First-principles data

LDA (VWN) gives Ag2 Au2 Ba1 Ca1 (P$\bar{3}$m1, No. 164) a N(E) within ~0.2 eV of E$_F$ of 0.303 states/eV per atom.
LAK gives MgPt2In (I4/mmm) a N(E) within ~0.2 eV of E$_F$ of 0.222 states/eV per atom and an average Fermi velocity of 11.08 10⁵ m/s.
DFT (LDA) predicts that TiWN (P31m) has a N(E) within ~0.2 eV of E$_F$ of 0.420 states/eV per atom.
HISS+SOC gives NiAuSn (I4/mmm) (+1.5% uniaxial strain along [100]) a N(E) within ~0.2 eV of E$_F$ of 0.405 states/eV per atom.
rMS-RPBEl gives Al2 P1 Zr6 (P$\bar{6}$2m, No. 189) a N(E) within ~0.2 eV of E$_F$ of 1.000 states/eV per atom.
hybrid DFT (HSE06) predicts that C1 N4 Zr5 (P$\bar{6}$m2, No. 187) has a N(E) within ~0.2 eV of E$_F$ of 0.387 states/eV per atom.
optB88-vdW predicts that C4 Ge1 Nb1 Si4 (Cm, No. 8) has a N(E) within ~0.2 eV of E$_F$ of 0.282 states/eV per atom.
BEEF-vdW gives Zr3CoNi2Al3 (P-62m) a N(E) within ~0.2 eV of E$_F$ of 0.747 states/eV per atom.